wurtzite Zn0.67Mg0.33O:In with 4.17% cation-site substitution and 2.08% of cation sites vacant for charge compensation, unstressed, disorder represented by a single Zn29Mg16In2O48 quasirandom cell
functional: r2SCAN
remark: not checked against measurements; functionals disagree widely
kt²: 19.7 %

wurtzite AlN alloyed with In and La at 16.7% and 16.7% of the cation sites, respectively, unstressed, disorder represented by a single Al32In8La8N48 quasirandom cell
functional: r2SCAN+rVV10
remark: this method missed its lab check
kt²: 4.1 %

wurtzite GaN alloyed with Ca and Sn at 4.17% and 4.17% of the cation sites, respectively, unstressed, disorder represented by a single Ga44Ca2Sn2N48 quasirandom cell
functional: LDA
remark: not checked against measurements
kt²: 2.2 %